First-principles data

bixbyite indium oxide (No. 206), indium-site platinum, S₆-symmetric In site, q = +2, 1 unpaired electron(s), no free-carrier scattering, 1×10²⁰ cm⁻³ by r²SCAN + T-matrix and Boltzmann transport (remark: this method missed its lab check on dopants that give free carriers; the defect's scattering is probably a little low; leaves out scattering by the defect's spin or reorientation; sensitive to a small gap between the defect's levels) -> reduction of the lattice thermal conductivity at 300 K 8.5 %, added thermal resistivity at 300 K 6.9 m K/kW
beta-Ga2O3 (C2/m), Cr on Ga's site, octahedral Ga site, charge +1, 2 unpaired electrons, no free-carrier scattering, 1e20 defects/cm³, averaged over directions by r²SCAN + T-matrix and Boltzmann transport (remark: this method missed its lab check on dopants that give free carriers; the defect's scattering is probably a little low; leaves out scattering by the defect's spin or reorientation; the change in the bonds probably reaches beyond the atoms calculated; probably a little high, from the phonon mesh) -> reduction of the lattice thermal conductivity at 300 K 10 %, added thermal resistivity at 300 K 6.1 m K/kW